Calculated properties

A nearest-neighbor In_Si–C_i pair in diamond cubic Si (charge 0, spin 1/2, about Cs symmetry, nucleus: Si with 1 C at 1.81 Å and 3 Si at 2.33 to 2.39 Å, 1.81 Å from the atom with the most spin) was studied in r2SCAN on HSE06 geometries (remark: sensitive to the k-mesh), where its spin-up minus spin-down electron count in the atom's Voronoi cell equals 0.011 electrons.